Calculated properties

Q: What does HSE12 give for the (11-20) surface of BeCd3S2Te2 (R3m) (8.4 Å film)?
A: The E_vac − E_VBM is 6.2 eV.

Q: What does GGA-PBEsol give for the (001) surface of scheelite HoVO4 (5.5 Å thick film)?
A: The E_vac − E_VBM is 6.5 eV.

Q: What does GGA-PBEsol give for the (100) surface of YHOSe (P21/m) (10.3 Å film)?
A: The E_vac − E_VBM is 5.3 eV.

Q: What does HSE give for the (11-20) surface of In5N3P2 (R3m) (3.7 Å thick film)?
A: The E_vac − E_VBM is 5.9 eV.

Q: What does HSE give for the (11-20) surface of KGeO6I (P312) (5.0 Å thick film)?
A: The E_vac − E_VBM is 7.1 eV.

Q: What does vdW-DF3-opt2 give for the (010) surface of indium zirconium telluride In2ZrTe3 (C2/m) (12.8 Å thick film)?
A: The E_vac − E_VBM is 4.7 eV.

Q: What does LDA give for a nanosheet of cadmium tin iodide CdSn2I6 (C2/m) (number of layers: 2)?
A: The E_vac − E_VBM is 6.0 eV.

Task: estimate the GGA-PBEsol result for the (010) surface of rubidium silver chloride Rb2AgCl7 (C2/m) (10.3 Å thick film).
Answer: E_vac − E_VBM 6.8 eV